When a freestanding Hf₀.₅Zr₀.₅O₂ membrane with (111) faces and 3 cation layers, derived from the monoclinic P21/c polymorph (Hf and Zr on alternating planes, each surface covered with 4 H₂O per 49 Å² cell) is calculated with r²SCAN+rVV10 (remark: not checked against measurements; sensitive to the arrangement of H), the ⟨M–O⟩ bond length of 3-coordinated O at the higher-vacuum-level termination is 2.10 Å, the Bader charge averaged over O atoms bound to 3 cations on the face of higher vacuum level is -1.31 e, the ⟨M–O⟩ bond length of 4-coordinated O at the higher-vacuum-level termination is 2.19 Å, the Bader charge averaged over O atoms bound to 4 cations on the face of higher vacuum level is -1.35 e, the avg. bond length of OH bound to 1 cation (higher-E_vac face) is 2.11 Å and the avg. Bader charge of 1-fold cation-coordinated OH on the slab face with higher E_vac is -0.69 e. We ran r²SCAN+rVV10 on a free-standing (111) film of 5 cation layers cut from monoclinic (P21/c) HfO2 (with 1 × (O replaced by 2 Cl) on each face per 49 Å² cell) (remark: not checked against measurements) and found that its average bond length of 3-fold coordinated surface O is 2.14 Å, its average Bader charge on surface O atoms bonded to 3 cations is -1.33 e, its average bond length of 4-fold coordinated surface O is 2.18 Å and its average Bader charge on surface O atoms bonded to 4 cations is -1.34 e. When C2/m β-Ga₂O₃ as a free-standing (2̄01) film of 6 cation layers (indices based on a 12.2 × 3.0 × 5.8 Å unit cell, 2×1 supercell, coverage of 4 H₂O per 45 Å² on each side) is calculated with r²SCAN+rVV10 (remark: not checked against measurements), the average bond length of 3-fold coordinated surface O is 1.89 Å, the average M–OH bond length for surface OH coordinated to 1 cation is 1.84 Å and the mean cation–OH bond distance for 3-fold coordinated OH at the surface is 2.04 Å. We ran r²SCAN+rVV10 on a freestanding ZrO₂ membrane with (011) faces and 8 cation layers, derived from the polar oIII polymorph (Pca2_1) (spontaneous polarization along c, positive termination takes up 2 OH⁻ and negative termination 2 H⁺, both per 38 Å²) (remark: not checked against measurements) and found that its mean cation–O bond length for 3-coordinate O on the positively polarized surface is 2.12 Å, its average Bader charge on O atoms bonded to 3 cations at the positively polarized surface is -1.30 e, its mean length of the bonds from OH to its 2 coordinating metal ions at the positive polar termination is 2.28 Å and its average Bader charge of OH coordinated to 2 cations on the positively polarized surface is -0.73 e. When a free-standing (110) film of 8 cation layers cut from zinc blende (F-43m) ZnO (indexed on a 4.5 × 4.5 × 4.5 Å cell, bare) is calculated with r²SCAN+rVV10 (remark: not checked against measurements), the average bond length of 3-fold coordinated surface O is 1.89 Å and the average Bader charge on surface O atoms bonded to 3 cations is -1.21 e. We ran r²SCAN+rVV10 on the 6-cation-layer free-standing (001) slab of C2/m θ-Al₂O₃ (indices based on a 11.8 × 2.9 × 5.6 Å unit cell, 2×1 supercell, coverage of 2 H₂O per 34 Å² on each side) (remark: not checked against measurements) and found that its average bond length of 3-fold coordinated surface O is 1.78 Å, its average Bader charge on surface O atoms bonded to 3 cations is -1.66 e, its average bond length of 4-fold coordinated surface O is 1.93 Å, its average Bader charge on surface O atoms bonded to 4 cations is -1.68 e, its average M–OH bond length for surface OH coordinated to 1 cation is 1.74 Å and its average Bader charge of surface OH bonded to 1 cation is -0.82 e. When a free-standing rutile (P42/mnm) SnO₂(100) slab with 6 cation layers (both faces substituted, each with 2 × (NH instead of O) per 30 Å², 2×1 cell) is calculated with r²SCAN+rVV10 (remark: not checked against measurements; sensitive to the arrangement of H), the ⟨M–O⟩ bond length of 3-coordinated O at the higher-vacuum-level termination is 2.11 Å and the Bader charge averaged over O atoms bound to 3 cations on the face of higher vacuum level is -1.30 e. We ran r²SCAN+rVV10 on a free-standing (100) film of 6 cation layers cut from body-centred tetragonal (P42/mnm) GaN (indices based on a 5.5 × 5.5 × 3.2 Å unit cell, 2×1 supercell, coverage of 2 H₂O per 35 Å² on each side) (remark: not checked against measurements) and found that its average bond length of 3-fold coordinated surface O is 1.92 Å, its average Bader charge on surface O atoms bonded to 3 cations is -1.32 e, its average M–OH bond length for surface OH coordinated to 1 cation is 1.87 Å and its average Bader charge of surface OH bonded to 1 cation is -0.70 e. We ran r²SCAN+rVV10 on a free-standing fluorite (Fm-3m) CeO₂(111) slab with 4 cation layers (zero adsorbate coverage) (remark: not checked against measurements) and found that its average bond length of 3-fold coordinated surface O is 2.34 Å, its average Bader charge on surface O atoms bonded to 3 cations is -1.19 e, its average bond length of 4-fold coordinated surface O is 2.34 Å and its average Bader charge on surface O atoms bonded to 4 cations is -1.18 e.